{"compound": "amorphous InGaZnO4 of low density (5.53 g/cm³)", "system": "In atom (with a share of the trapped electrons; neighbours O at 2.18, 2.18, 2.22, 2.28 and 2.46 Å; nearest metal Zn at 2.89 Å; 3.85 Å from the defect) at interstitial H (charge -1; as a hydroxyl; nearest metals Ga at 2.3 Å, Zn at 2.4 Å, Zn at 2.7 Å, Ga at 2.8 Å and In at 2.9 Å)", "method": "HSE06 ΔSCF on r2SCAN geometries", "remark": "not checked against measurements; a learned potential made the glass; metals trap two of the electrons, and in HSE06 such forms are almost never as stable as charge +1; without the cell's charged background, about 0.2 eV higher per unit of positive charge", "In 3d chemical shift in binding energy, referenced to the average of all In sites in the defect-free film [eV]": -0.23}